First-principles data

formula, system, functional, remark, mean length of the bonds involved in the stretch [Å]
Ge(110) surface with all other sites capped by H, "band of the Ge-S stretch of SH bonded to Ge (one mode per cell) at the reacting site after the step H2S(g) → SH* + H* (at two bonded surface atoms (bare Ge and bare Ge)), cell covering 1.4 square nanometres", DFT-PBEsol, the product may have lower forms, 2.253